Computed values

DFT-r2SCAN gives diffusion of the pair of substitutional Ge and a vacancy on Si sites along the Σ5 (001) twist grain boundary in diamond-cubic Si (charge 0) (remark: not checked against measurements) a segregation energy from the same defect in bulk Si (negative if bound) of -2.39 eV. DFT-HSE06 predicts that a $\mathrm{Si_{Al}}$ center in theta-Al$_2$O$_3$ (lowest formation energy configuration for each q) (remark: not checked against measurements) has a relaxation volume (charge -1, Fermi level at the valence band top) of 4.0 Å³, a relaxation volume (charge -1, Fermi level at the conduction band bottom) of -3.3 Å³, a slope of the formation energy with tensile biaxial strain in the (001) plane (charge -1, Fermi level at the valence band top) of -6 meV/% and a slope of the formation energy with tensile strain under uniaxial stress along [100] (charge -1, Fermi level at the valence band top) of -62 meV/%. optB88-vdW//rev-vdW-DF2 gives the reaction C2H5* → C2H4* + H* on Si-terminated ZrSi2(021) (axes c < a < b) (remark: not checked against measurements) a reaction energy (each species adsorbed separately) of 0.33 eV. DFT-HSE06 gives a $\mathrm{Ni_{Si}}$ center in 4H-SiC (4H polytype, charge 0, spin 1, on the hexagonal site of Si, about Cs symmetry, nucleus: C with 3 Si at 1.86 Å and 1 Ni at 1.97 Å, 1.97 Å from the atom with the most spin) a principal ¹³C hyperfine value (smallest in size) of 20.6 MHz, a principal ¹³C hyperfine value (middle in size) of 24.3 MHz, a principal ¹³C hyperfine value (largest in size) of 53.3 MHz and a core-polarization part of the isotropic ¹³C hyperfine coupling of -11.1 MHz. rev-vdW-DF2 predicts that the reaction TiCpCl3* → TiCpCl2* + Cl* on Si-terminated C49-TiSi2(021) (axes a < c < b) (remark: DFT didn't follow the whole path) has a Ti-Cl distance in the transition state (breaking bond) of 2.43 Å, a magnitude of the transition state's imaginary frequency (rigid slab) of 42 cm-1, a net Bader charge on the adsorbate in the transition state of -0.68 e and a zero-point correction to the forward barrier of -0.01 eV. transition-state theory on rev-vdW-DF2//r2SCAN+rVV10 predicts that the reaction [C2H2N3]* + HfCp(NMe2)3 → NMe2* + [C2H2N3]Hf(C5H5)(NMe2)2 (HfCp(NMe2)3 = (cyclopentadienyl)tris(dimethylamido)hafnium) at a full inhibitor layer of 1,2,4-triazole (bound by triazole + NH2* → C2H2N3* + NH3; 3.4 per nm²) on NH$_2$/NH-terminated amorphous Si$_3$N$_4$ (4.3 NH$_2$/nm², 4.3 NH/nm²) (1.16 nm² periodic slab, gas held at 10 Pa) (remark: not checked against measurements; from a constrained structure, not a true saddle; its edge-sharing tetrahedra may be unusually reactive; one patch of a glass that a learned potential made; the slab has a lower form; with estimated vibrations) has a log10 of the rate constant of the reaction from the adsorbed state in s⁻¹ (250 °C) of 1.0. r2SCAN+rVV10 in VASP gives Si(nPr)Cl3 adsorbed on bare Cu(111) (1.14 intact molecules per nm²) (remark: this method missed its lab check; at best metastable, as a reacted form is lower in r2SCAN+rVV10) an adsorption energy (negative if bound) of -0.77 eV. RPBE//rev-vdW-DF2 predicts that the reaction CH3NH2* → CH3* + NH2* on Al/Co-terminated CoAl(110) has an activation barrier from the adsorbed reactant of 2.18 eV and an energy of the transition state relative to the gas-phase reactant of 1.69 eV. r2SCAN+rVV10 predicts that the band of the C-H stretch of CH3 bonded to N (one mode per cell) at the reacting site after the step Hf(NEtMe)4 → Hf(NEtMe)3* + NEtMe* on bare α-quartz SiO2(0001), closed by siloxane bridges (in-plane cell area of 1.4 nm²) (remark: such values missed their lab check in r2SCAN+rVV10; the product may have lower forms) has a harmonic wavenumber of 2919 cm-1, an anharmonic wavenumber (Morse estimate) of 2791 cm-1 and a harmonic wavenumber with D in place of H of 2102 cm-1. DFT-PBEsol predicts that B-steps, running along a close-packed direction with triangular microfacets, on the (111) surface of Al (Fm-3m) (no reconstruction, monolayer-high, from the (221) vicinal surface with 8.2 Å wide terraces) (remark: the same calculation in r2SCAN+rVV10 missed its lab check) has a step formation energy per period of 265 meV and a step formation energy per length of 93.4 meV/Å. ωB97X-D3(BJ) gives the gas-phase reaction BBr$_3$ + N$_2$H$_4$ → BBr$_2$NHNH$_2$ + HBr a B-N distance (new bond in the first product) of 1.38 Å, a B-N Mayer bond order (new bond in the first product) of 1.58, a Hirshfeld charge on the B in the first product of 0.12 e, a H-Br distance (new bond in the second product) of 1.42 Å and a H-Br Mayer bond order (new bond in the second product) of 0.99. RPBE gives the magnesium–vacancy pair moving on the ruthenium sublattice in hcp Ru (P6$_3$/mmc) (path: the lowest for long-range travel) (remark: a rival form or path lies close; the same calculation in PBEsol missed its lab check) a migration volume (positive if pressure raises the barrier) of 1.8 Å³, a slope of the migration barrier with tensile biaxial strain in the (001) plane of -61 meV/%, a slope of the migration barrier with tensile strain under uniaxial stress along [100] (minimum over orientations) of -49 meV/% and a slope of the migration barrier with tensile strain under uniaxial stress along [100] (maximum over orientations) of 30 meV/%.